Y2CuAu (Amm2, orthorhombic); DFT-r2SCAN; nearest neighbours (Cu–Au): 2.82 Å; nearest neighbours (Y–Au): 2.98 Å; nearest neighbours (Y–Cu): 2.99 Å
Na3ScPu2S6 (C2/m, monoclinic); DFT-r2SCAN; electron mass (along b): 14 m_e
CaNi4Ga6 (P-6m2, hexagonal); DFT-r2SCAN; nearest neighbours (Ni–Ga): 2.40 Å; nearest neighbours (Ca–Ga): 3.07 Å
nickel manganite (NiMn2O4) (Fdd2, orthorhombic); r²SCAN+U; field gradient Vzz (Ni): 6.06 ×10²¹ V/m²; field gradient's asymmetry (Ni): 0.99; quadrupole coupling size (Ni): 23.7 MHz; highest NQR line (Ni): 13.7 MHz; field gradient Vzz (Mn): 1.20 ×10²¹ V/m²; field gradient's asymmetry (Mn): 0.96
MgHg2Se3 (Imm2); DFT-r2SCAN; r2SCAN gap without the coupling: 0.53 eV
cesium oxotetrafluorovanadate(V) (CsVOF4) (Pnma, orthorhombic); r²SCAN + SOC; valence spin splitting: 0.00 meV; valence spin splitting coefficient α: 0.00 eV Å; conduction spin splitting: 0.00 meV; conduction spin splitting coefficient α: 0.00 eV Å
Ba2NiPaO6 (Fm-3m, cubic); r²SCAN+U; electrons per atom (filled shells, Ba 5p): 5.9; band centre from the Fermi level (filled shells, Ba 5p): -11.42 eV; electrons per atom (filled shells, Ni 3d): 8.1; band centre from the Fermi level (filled shells, Ni 3d): -3.23 eV; electrons per atom (filled shells, Pa 6d): 1.8; band centre from the Fermi level (filled shells, Pa 6d): -3.57 eV
La2Fe3CoSi4 (P-4m2, tetragonal); DFT-r2SCAN; elastic constant (C11): 194 GPa; elastic constant (C12): 51.0 GPa; elastic constant (C13): 67.1 GPa; elastic constant (C33): 142 GPa; elastic constant (C44): 75.4 GPa; elastic constant (C66): 77.2 GPa